## Cs5AgO2Te (P4/mmm)
GW (G₀W₀@HSE06) results
calculated Eg^dir: 2.502 eV